Calculated properties

compound & space group & method & size of the longitudinal piezoelectric coefficient d along c [pC/N] \\
\hline
La3CuGeO7 & P63 & r²SCAN, for one domain at 0 K & 11.5 \\
hexagonal BaTiSi$_{3}$O$_{9}$ & #188 & r²SCAN, for one domain at 0 K & 0.0 \\
CaMg2GaN3 & Imm2 & r²SCAN, for one domain at 0 K & 1.2 \\
orthorhombic TbBS$_{3}$ & #33 & r²SCAN, for one domain at 0 K & 0.3 \\